First-principles data

compound  space group  case  method  remark  net magnetic moment μ [μB per atom]
FeCoNi3 intermetallic  Cm  -  PBEsol  -  1.23
TbB12  Fm-3m  -  PBEsol  -  0.44
CuPtF6  R-3  (10-10) surface, 7.2 Å film  HSE12s  -  0.23
Ca7ZnRu2O12  R32  -  PBEsol  -  0.18
HfVS2Se2  C2/m  sheet, 1 layer  PBEsol  -  0.18
Nb6Mn7 intermetallic  R-3m  (10-11) facet, 8.2 Å film  BEEF-vdW  -  0.42
barium strontium rhodium oxide BaSr2RhO5  Immm  (010) facet, 11.9 Å film  optPBE-vdW  doubtful: the run may have ended in a false, metastable or unconverged electronic or spin state  0.00
Zr2V2CuAg3Ga8  Fmm2  -  PBEsol  -  0.06
vanadium ruthenium germanide VRu4Ge3  I4/mmm  -  r2SCAN  -  0.12
Co2NiAl3 intermetallic  P3m1  (11-20) facet, 4.0 Å film  PBEsol+SOC  -  0.50
alpha-TeVO4  -  (001) facet, 6.0 Å film  optPBE-vdW  -  0.17
silver nickel gallium fluoride Ag2NiGaF8  Cmmm  (010) facet, 7.4 Å film  HSE06  -  0.08
calcium manganese antimonide CaMnSb2  P4/nmm  -  rev-vdW-DF2  not the ground state  0.75
potassium vanadium bromide K2VBr6  Fm-3m  (111) facet, 5.9 Å film  r2SCAN+D3(BJ)-ATM  -  0.11
NiGaSi2O6  R3  -  HSE06  -  0.10
tungsten ruthenium silicide WRu2Si  -  (110) slab, about 8 Å thick (on the ordered crystal's own axes), with Fe for the outermost Ru  HSE06  -  0.51
Ni4Zn intermetallic  R-3m  -  HSE06  doubtful: the cells may be in different spin or electronic states, so their differences needn't come from the stated change  0.75
barium manganese tungsten oxide BaMnWO6  P312  (11-20) facet, 10.2 Å film  r2SCAN  -  0.33
ZrCoC  P-62m  (10-10) surface, 5.1 Å film  r2SCAN  -  0.33
zirconium vanadium tin selenide ZrVSnSe6  Cm  -  r2SCAN  -  0.12
UPt3  P63/mmc  (0001) surface, 9.9 Å film  PBEsol  -  0.35
Fe3Co2Pd intermetallic  P4/mmm  (110) facet, 7.7 Å film  r2SCAN+rVV10  -  2.19
Fe2Ir intermetallic  C2/m  (100) facet, 16.7 Å film  HISS  -  2.46
FeWO4Cl  P4/nmm  -  r2SCAN+rVV10  not the ground state  0.71